With rev-vdW-DF2, we obtain for N₂H₄(ads) → NH₂NH(ads) + H(ads) on Rh(211) at a NH precoverage of 9.4 nm⁻² (cell cross-section 1.07 nm^2) (remark: not checked against measurements) a reaction energy with each species adsorbed separately of -0.18 eV.
With r2SCAN, we obtain for a single interstitial Cu atom in a-GeSe2 (in charge state -1, EF = (E_VBM + E_CBM)/2, averaged over the most favourable site per cell) (remark: not checked against measurements; a learned potential made the glass; the guest binds to a flaw of the glass in some cells) an E_sol vs. bulk Cu of 0.04 eV and an E_sol (ref. free Cu atom) of -3.86 eV.